First-principles data

[DFT (PBEsol)] La-Y-Pt-Ni compound LaYPt4Ni6 [Immm], ferromagnetic: cell length a = 5.082 angstrom, lattice parameter b = 8.241 angstrom, unit-cell parameter c = 8.813 angstrom, volumetric mass density = 12.24 g/cc, average nearest-neighbour interatomic distance = 2.586 angstrom
[r2SCAN meta-GGA] RuGe4 (ruthenium germanide) [P3121]: cell length a = 6.177 angstrom, unit-cell parameter c = 7.900 angstrom, volumetric mass density = 7.473 g/cc, average nearest-neighbour interatomic distance = 2.519 angstrom